Calculated properties

DD-PBE0 on HSE06 geometries gives Ge<sub>N</sub> in wurtzite GaN [P6<sub>3</sub>mc] (charge 0, spin 1/2, about C1 symmetry, nucleus: Ga with 4 N at 1.92 to 1.95 Å, 5.01 Å from the atom with the most spin) (remark: the isotropic part lacks core polarization) a ⁶⁹Ga isotropic hyperfine coupling of 20.7 MHz and a b(⁶⁹Ga) (axial hf term, A∥ = a + 2b) of 3.33 MHz.